[GGA-PBEsol] cubic Pt (Fm-3m, #225), substitutional Sc on the Pt site at the 1/2⟨110⟩ 60° dislocation, b = 1/2⟨110⟩, ξ ∥ ⟨110⟩, (111) glide plane, defect repeated periodically every 8.3 Å along the line: distance from Sc to its nearest atom (at the core) = 2.69 Å, Löwdin charge of Sc (at the core) = 0.32 e, distance of its best site from the core's centre = 4.6 Å, excess Voronoi volume of its best site in the clean core = 5.8 %